r2SCAN+U run on Fe₃MoO₁₂Sr₄ (space group P4/mmm) finished: electron DOS mass mde = 1.3 mₑ, effective density of states at the conduction band edge at room temperature = 3.8e+19 cm⁻³, gap to the next-higher conduction band in the same spin channel = 1.45 eV, absolute energy difference between the majority- and minority-spin conduction band edges = 0.91 eV, mh = 0.85 mₑ, DOS effective mass m*_DOS (holes) = 1.6 mₑ
r²SCAN run on zirconium monosulfide (space group I4₁md) finished: ratio of bulk modulus to shear modulus = 1.51, speed of longitudinal sound waves = 6.97 km/s, vt = 4.14 km/s, average sound speed v_avg = 4.58 km/s, Debye temperature θD = 521 K, minimum lattice contribution to the thermal conductivity = 1.2 W/mK
r2SCAN+U+rVV10 run on Cl₆ScTlV (space group P3̄1c) finished: maximum local spin magnetic moment μ_spin within a sphere = 2.48 Bohr magnetons
r²SCAN run on Sc6Ir5Cu (space group Immm) finished: modulus of rigidity (G) = 61.9 GPa, Young's modulus of elasticity = 165 GPa, Poisson's coefficient ν = 0.33, volumetric mass density = 10.8 g/cm3, B = 163 GPa, universal elastic anisotropy (AU) = 1.1
r2SCAN + SOC run on Ca₃Cl₈Sn (space group R3̄m) finished: spin-splitting energy ΔE (VB) = 0.00 meV, k-linear spin-splitting coefficient of the valence band = 0.00 eV Å, spin-orbit-induced spin splitting in the conduction band = 0.00 meV, conduction-band spin-splitting constant α = 0.00 eV Å
r²SCAN run on Au₄Ge₂La (space group Cmmm) finished: plasma energy ħω_p = 5.37 eV, √⟨v_F²⟩ = 8.78 ×10⁵ m/s, ρ·λ = 15.5 ×10⁻¹⁶ Ω m², smallest principal plasma frequency = 5.12 eV, maximum Drude plasma frequency = 5.64 eV, best-axis ρλ = 14.0 ×10⁻¹⁶ Ω m²
r²SCAN run on KGaSiO4 (space group P31c) finished: energy separation ΔE to the next valence band = 0.00 eV
r²SCAN run on Bi₂Ni₃Se₂ (space group R3̄m) finished: imaginary part of the interband dielectric function at 3 eV = 13, imaginary part of the interband dielectric function at 5 eV = 6.9
r2SCAN+rVV10 run on C₁₁H₁₈N₈O₃ (space group Pmn2₁) finished: formation energy per atom = -0.3 eV atom⁻¹
r²SCAN run on O₈Rb₃Ta₂Y (space group P3̄m1) finished: energy separation ΔE to the next valence band = 0.00 eV
r2SCAN+rVV10 run on Cu₂MgSnTe₄ (space group I4̄2m) finished: formation energy per atom = -0.4 eV atom⁻¹
r²SCAN run on Sr2PtZn4Ga3 (space group P-4m2) finished: L* value = 84, CIELAB a* (+ red, − green) = -6, b* = 7, C*ab = 9
r²SCAN run on CuPd₃Sc₂ (space group P3̄m1) finished: bare intraband plasma frequency ħω_p = 4.61 eV, first (lowest) plasmon energy = 10.36 eV, plasmonic figure of merit −ε′/ε″ at 633 nm = 0.10, solar absorptivity of the opaque material = 38 %, visible light transmittance of a 10 nm film = 40 %, spectral extent of optical hyperbolicity = 0.00 eV
r2SCAN+U run on BaMn(SO4)2 (space group P321) finished: ratio of bulk modulus to shear modulus = 1.23, speed of longitudinal sound waves = 4.23 km/s, vt = 2.64 km/s, average sound speed v_avg = 2.91 km/s, Debye temperature θD = 356 K, minimum lattice contribution to the thermal conductivity = 0.89 W/mK
r²SCAN run on Au₆MgZr (space group C2/m) finished: bare intraband plasma frequency ħω_p = 4.25 eV, smallest principal value of unscreened ħω_p = 3.59 eV, plasmonic figure of merit −ε′/ε″ at 633 nm = 0.19, solar absorptivity of the opaque material = 38 %, visible light transmittance of a 10 nm film = 21 %, spectral extent of optical hyperbolicity = 0.00 eV
r²SCAN run on Al₂Cu₃Pd₄ (space group P3̄m1) finished: bulk modulus B = 172 GPa